Crystal; Symmetry; Case; Functional; Remark; Substitution energy [eV]
W3GeSi5; Fmm2, #42; substitutional molybdenum on the tungsten site (next to 1 Ge and 9 Si), 1 out of 9; r2SCAN+SOC; doubtful: it includes the strain energy of another functional's geometry; -0.58
AlYO3; Imma, #74; substitutional calcium on the yttrium site, 1 out of 8; DFT-PBEsol; -; 3.64
C15 V2Zr; -; substitutional tantalum on the zirconium site, 1 out of 8; SevenNet-l3i5 (machine-learned potential); -; -0.49
zinc-blende Si0.5Ge0.5; -; substitutional indium on the silicon site, 1 out of 27; DFT (LDA); doubtful: it includes the strain energy of another functional's geometry; 0.82
Ti2LaKO6; Amm2, #38; substitutional bismuth on the lanthanum site, 1 out of 4; DFT-PBEsol; doubtful: the cells may differ in a second way, such as a distortion that only some of them made, so their differences needn't come from the stated change; 6.38
Ta4NbC5; C2/m; Ti substituting for Ta (site 2 of 2), 1 in 12; WC; doubtful: it includes the strain energy of another functional's geometry; -0.87
Zr4C3N; R-3m, #166; substitutional boron on the carbon site (site 2 of 2), 1 out of 12; DFT-r2SCAN; doubtful: it includes the strain energy of another functional's geometry; 1.24
Mo; -; substitutional tungsten impurity, 1 out of 32; DFT-PBEsol; -; -0.01
Ga4In3P5As2; Cm, #8; substitutional selenium on the arsenic site (next to 3 Ga and 1 In), 1 out of 4; DFT-PBE; doubtful; 0.25
Zn2MgO3; R3, #146; substitutional aluminum on the zinc site (site 2 of 2), 1 out of 8; DFT-PBEsol; -; -2.50
orthorhombic ZnSb; Pbca; Ge substituting for Sb, 1 in 16; DFT-PBEsol; -; 0.52
β-AuSe; -; substitutional chlorine on the selenium site, 1 out of 18; PBE+D3; doubtful: it includes the strain energy of another functional's geometry; 0.25